Within rev-vdW-DF2, the dissociation of adsorbed SiH₂Br into adsorbed SiHBr and H on Mo/Si-terminated tetragonal MoSi₂(110) (remark: a lower path, on which other bonds change too, may exist; further bonds break past the saddle) is found to have a Si-H distance in the transition state (breaking bond) of 2.50 Å, a magnitude of the transition state's imaginary frequency (rigid slab) of 92 cm-1, a net Bader charge on the adsorbate in the transition state of -0.71 e and a zero-point correction to the forward barrier of -0.07 eV.
the surface reaction SiH(ads) → H(ads) + Si(ads) on Mo(111) was studied in rev-vdW-DF2, where its Si-H distance in the transition state (breaking bond) equals 1.81 Å, its magnitude of the transition state's imaginary frequency (rigid slab) equals 462 cm-1, its net Bader charge on the adsorbate in the transition state equals -0.62 e and its zero-point correction to the forward barrier equals -0.05 eV.